We ran ωB97X-D3(BJ) on gaseous ZrF(OH)3 (name: fluorotrihydroxozirconium) and found that its Hirshfeld charge q(Zr) is 0.92 e, its Hirshfeld charge q(F) is -0.30 e and its Hirshfeld charge on each OH ligand is -0.21 e.